Relaxed structures from a DFT study of the aqueous cleavage of the Sn-N bond of Sn(OH)3-NHSn(OH)3 (a cluster model of the oxidised surface of a nitride of Sn) by H3PO4; 3 further explicit waters

They can include metastable forms and fragments. Learned potentials proposed many of the starting structures.

An intermediate (16 H, 1 N, 13 O, 1 P and 2 Sn atoms, singlet), relaxed in B3LYP-D4 in a continuum of water:
33
pbc="F F F"
O -3.688 -1.196 -1.102
Sn -2.149 -0.344 -0.102
O -1.06 -1.132 -1.842
O -2.047 1.485 -1.022
N -0.382 0.274 1.004
Sn 1.649 -0.251 0.528
O 1.066 -2.118 1.154
O 2.006 0.431 2.678
O 1.382 -0.594 -1.511
O 1.927 1.786 0.071
P 1.469 2.712 -1.082
O -0.043 3.116 -0.85
O 2.281 3.947 -1.221
O 1.5 1.844 -2.414
O -3.178 0.081 1.598
O -1.501 -2.364 0.68
O 3.62 -0.646 0.556
H -4.505 -1.156 -0.58
H -0.046 -0.983 -1.8
H -2.464 1.49 -1.897
H -0.551 -0.075 1.954
H 1.683 -2.824 0.908
H 2.943 0.346 2.93
H 2.025 -1.23 -1.862
H -1.202 -2.082 -1.984
H 1.465 0.854 -2.22
H -0.505 -2.385 0.885
H 1.503 -0.037 3.368
H -4.129 -0.076 1.494
H -1.961 -2.622 1.497
H -0.431 1.294 1.081
H -0.78 2.419 -0.959
H 4.106 0.034 0.063

The products' complex (16 H, 1 N, 13 O, 1 P and 2 Sn atoms, singlet), relaxed in B3LYP-D4 in a continuum of water:
33
pbc="F F F"
O -0.332 -4.071 1.427
Sn -0.134 -2.225 0.697
O 1.827 -1.877 0.284
O 0.114 -1.062 2.366
N -0.207 -2.969 -1.38
Sn -0.458 2.286 0.197
O -1.806 3.008 -1.122
O 0.817 1.321 1.707
O 1.25 3.1 -0.615
O 0.357 -0.626 -3.132
P 0.896 0.348 -2.143
O 1.215 1.743 -2.806
O 2.287 -0.109 -1.538
O -0.064 0.563 -0.944
O -0.908 3.715 1.546
O -1.992 -1.43 0.492
O -2.023 1.051 1.072
H -0.267 -4.078 2.395
H 2.283 -1.559 1.081
H -0.318 3.664 2.313
H -1.099 -3.435 -1.578
H -1.654 2.635 -2.004
H 1.746 1.265 1.426
H 0.538 0.371 1.985
H -0.082 -2.211 -2.078
H 1.211 4.069 -0.615
H 2.172 -0.825 -0.823
H 1.332 2.443 -2.075
H -0.701 -0.999 2.891
H -2.425 -1.612 -0.358
H 0.539 -3.655 -1.533
H -2.09 1.11 2.039
H -2.026 0.052 0.827

The reactants' complex (16 H, 1 N, 13 O, 1 P and 2 Sn atoms, singlet), relaxed in B3LYP-D4 in a continuum of water:
33
pbc="F F F"
O 1.885 3.107 1.068
Sn 0.465 1.966 0.192
O 1.228 0.246 1.305
O -0.755 2.138 2.031
N -1.119 0.67 -0.628
Sn -2.025 -0.927 0.467
O -1.301 -2.388 -0.797
O -3.871 -1.614 0.115
O -2.707 0.55 1.757
O 2.729 -1.395 -0.057
P 2.143 -1.952 -1.313
O 1.522 -0.87 -2.241
O 1.069 -3.063 -1.119
O 3.325 -2.675 -2.096
O -0.518 3.534 -0.634
O 1.618 1.46 -1.449
O -0.688 -1.499 1.872
H 2.389 2.596 1.72
H 0.536 -0.399 1.646
H -1.052 3.051 2.181
H -1.864 1.314 -0.922
H -1.838 -2.514 -1.595
H -4.525 -1.062 0.574
H -3.08 0.194 2.579
H 1.856 -0.335 0.767
H -1.601 1.541 2.016
H 0.068 -2.749 -0.988
H -0.059 4.367 -0.441
H 3.066 -3.113 -2.925
H 2.532 1.769 -1.348
H -0.741 0.269 -1.495
H 1.603 0.146 -1.904
H -0.289 -2.359 1.66
